DFT results

Within HSE06 on r2SCAN geometries, the (111) coherent twin boundary in silicon (Si) in Fd-3m, no. 227 (compressed by 3% perpendicular to the plane, with the work term for that constant stress included, periodic images 34 Å apart) (remark: not checked against measurements) is found to have a computed energy gap E_g of the pristine crystal (no fault) of 0.846 eV.

The (111) coherent twin boundary in boron arsenide (BAs) in F-43m, no. 216 (rotational twin, in-plane biaxial tension, ε = +2%, periodic array with 36 Å spacing) was studied in HSE06 on r2SCAN geometries (remark: not checked against measurements), where its computed energy gap E_g of the pristine crystal (no fault) equals 1.750 eV.

The shifted (110) APB in silicon carbide (SiC) in F-43m, no. 216 (with a lateral rigid-body shift off the ideal structure, periodically repeated every 30 Å) was studied in DFT-r2SCAN (remark: not checked against measurements), where its computed energy gap E_g of the pristine crystal (no fault) equals 1.723 eV.

The antiphase boundary on (110) in ZnS in F-43m (after sliding sideways from the ideal structure, repeated every 30 Å) was studied in TASK on r2SCAN geometries (remark: not checked against measurements), where its computed energy gap E_g of the pristine crystal (no fault) equals 3.892 eV.

Within HSE06 on r2SCAN geometries, the (111) coherent twin boundary in indium(III) antimonide (InSb) in F-43m, no. 216 (rotation-type twin, biaxially compressed by 2% in the fault plane, boundary-to-boundary separation 34 Å) (remark: not checked against measurements) is found to have a computed energy gap E_g of the pristine crystal (no fault) of 0.346 eV.

The three-layer (111) twin lamella in cadmium selenide (CdSe) in F-43m, no. 216 (for the pair of interfaces, repeat distance 53 Å) was studied in HSE06 on r2SCAN geometries (remark: not checked against measurements), where its computed energy gap E_g of the pristine crystal (no fault) equals 1.486 eV.

The inversion domain boundary of the type IDB* on (10-10) in ZnO in P63mc (under 3% compressive strain along the plane's normal, counting the work against that constant stress, repeated every 30 Å) was studied in HSE06 on r2SCAN geometries (remark: not checked against measurements), where its computed energy gap E_g of the pristine crystal (no fault) equals 2.558 eV.

The (111) coherent twin boundary in boron nitride (BN) in F-43m, no. 216 (rotational twin, in-plane biaxial tension, ε = +2%, periodic array with 36 Å spacing) was studied in HSE06 on r2SCAN geometries (remark: not checked against measurements), where its computed energy gap E_g of the pristine crystal (no fault) equals 5.694 eV.

The (111) extrinsic stacking fault in indium(III) arsenide (InAs) in F-43m, no. 216 (image separation of 56 Å) was studied in DFT-r2SCAN (remark: not checked against measurements), where its computed energy gap E_g of the pristine crystal (no fault) equals 0.087 eV.

The intrinsic stacking fault (ISF) on (111) in zinc(II) selenide (ZnSe) in F-43m, no. 216 (compressed by 3% perpendicular to the plane, with the work term for that constant stress included, periodic images 44 Å apart) was studied in HSE06 on r2SCAN geometries (remark: not checked against measurements), where its computed energy gap E_g of the pristine crystal (no fault) equals 2.418 eV.

Within HSE06 on r2SCAN geometries, the shifted (110) APB in aluminum arsenide (AlAs) in F-43m, no. 216 (with a lateral rigid-body shift off the ideal structure, periodically repeated every 30 Å) (remark: not checked against measurements) is found to have a computed energy gap E_g of the pristine crystal (no fault) of 2.088 eV.

The (111) coherent twin boundary in cadmium(II) sulfide (CdS) in F-43m, no. 216 (rotational twin, periodic array with a spacing of 34 Å) was studied in DFT-r2SCAN (remark: not checked against measurements), where its computed energy gap E_g of the pristine crystal (no fault) equals 1.550 eV.